Calculated properties

Formula & Space group & Method & Result \\
\hline
tetragonal VMoCr2 & P4/mmm, #123 & r²SCAN & computed band-gap energy 0.00 eV \\
orthorhombic Cr3Ta8O24 & Pmm2, #25 & r²SCAN+U & net spin magnetisation including spin-orbit coupling 3.00 μB per formula unit \\
orthorhombic Yb3Co & Pnma, #62 & r²SCAN & occupation n_5d per Yb atom 1.7; barycentre of the filled part of the Yb 5d band referenced to the Fermi energy -1.55 eV; occupation n_4f per Yb atom 13.7; barycentre of the filled part of the Yb 4f band referenced to the Fermi energy -0.42 eV; occupation n_3d per Co atom 7.9; barycentre of the filled part of the Co 3d band referenced to the Fermi energy -1.70 eV \\
monoclinic Ni2AuZn8 & C2/m, #12 & r²SCAN & imaginary part of the interband dielectric function at 3 eV 13; imaginary part of the interband dielectric function at 5 eV 5.2 \\